Simulation summary

| crystal | symmetry | case | functional | remark | ionization potential [eV] | lab value |
|---|---|---|---|---|---|---|
| ordered Sc₂S₁.₅Se₁.₅ | - | neutral point defect Se_{S} (6-fold site) in a sheet, 20-atom simulation cell | hybrid DFT (HSE06) | - | 7.01 | - |
| Mo3S4Se2 | - | sheet | DFT-PBE | doubtful | 5.46 | - |
| ordered Mg₀.₅Zn₀.₅Se | P6₃mc | (101̄0) facet, 7.2 Å thick film | DFT-PBE | - | 5.93 | - |
| SnPbTe₂ | P4/mmm | (110) facet, 12.7 Å thick film | LAK | - | 4.09 | - |
| ordered In₀.₅Ga₀.₅Se | - | two-dimensional crystal | hybrid DFT (HSE06) | doubtful | 6.57 | - |
| Hg₂PBr | R3m | (112̄0) facet, 4.3 Å thick film | DFT-PBE | - | 5.83 | - |
| TiO₂ | Pnma | (010) facet, 5.7 Å thick film | DFT-PBE | - | 7.81 | TiO2 (anatase, I41/amd): ionisation energy = 7.3 eV (valence band maximum relative to vacuum) |
| Al₂SiO₅ | Cmcm | (001) facet, 9.1 Å thick film | DFT-PBEsol | - | 7.98 | - |
| Pt₂Pd₂TeSe₃S₄ | - | two-dimensional crystal | DFT-PBEsol | doubtful | 5.16 | - |
| GeTe | - | sheet | DFT (r2SCAN) | - | 4.33 | - |
| CsCl-type CsBr | Pm3̄m | (110) facet, 9.0 Å thick film | SCAN | - | 5.43 | CsBr (Pm-3m): ionisation energy = 7.29 eV (photoelectric threshold) |
| ordered AlP₀.₆As₀.₄ | Imm2 | (100) facet, 3.9 Å thick film | DFT-PBE | - | 5.85 | - |
| LuNbO4 | P21 | (001) surface, 5.3 Å film | DFT-PBEsol | - | 3.76 | - |
| AlGa5Se3S3 | - | sheet | DFT (r2SCAN) | doubtful | 5.77 | - |
| ordered Ga₀.₅Al₀.₅N | P3m1 | (112̄0) facet, 4.7 Å thick film | revPBE | - | 5.26 | - |
| LiNbO3-type MgSiO₃ | - | (112̄0) facet, 9.7 Å thick film | DFT (r2SCAN) | - | 6.76 | - |
| Ga2NAs | R3m | (11-20) surface, 5.4 Å film | DFT-PBE | - | 4.93 | - |
| GaLiS₂ | - | slab cut parallel to the (112̄0) plane, approximately 8 Å thick, indexed in the unit cell of the ordered structure | PBE+D3(BJ) | - | 6.08 | - |
| AlAs | - | slab cut parallel to the (110) plane, roughly 14 angstroms thick | PBE0@PBE | - | 6.11 | - |
| Ga3AlP2As2 | Cm | (010) surface, 9.9 Å film | PBEsol+SOC | - | 5.22 | - |
| TiS₂ | P3̄m1 | two-dimensional crystal, thickness 1 layer | DFT (r2SCAN) | - | 5.89 | - |
| rock-salt AlN | - | (001) facet, 10.1 Å thick film | r2SCAN+rVV10 | - | 4.97 | AlN (P63mc): ionisation energy = 9.5 eV (air-exposed epitaxial film, unchanged after sputter and anneal, synchrotron ARUPS) |
| ZrHf₃SSe₇ | Cm | two-dimensional crystal, thickness 1 layer | DFT-PBE | - | 5.73 | - |
| diamond cubic Si | - | (001) facet, film thickness: 9.6 Å, termination: H | LAK | - | 5.41 | - |